Computed values

Task: estimate the DFT-PBE result for Si_Ga (site 4 of 5) in trigonal gallium aluminum antimonide Ga5AlSb6 in P3m1 (substituted fraction x = 1/15) (remark: doubtful).
Answer: substitution energy 1.1 eV

Task: estimate the DFT-PBEsol result for trigonal lanthanum yttrium lutetium oxide La2YLuO6 in P3m1.
Answer: bulk modulus 134 GPa

Task: estimate the DFT-r2SCAN result for orthorhombic indium chloride InCl in Cmcm (remark: doubtful).
Answer: lattice constant b 12.34 Å

Task: estimate the DFT-PBEsol result for TiMoC in P3m1 (remark: without LO-TO splitting).
Answer: top optical phonon 674 cm⁻¹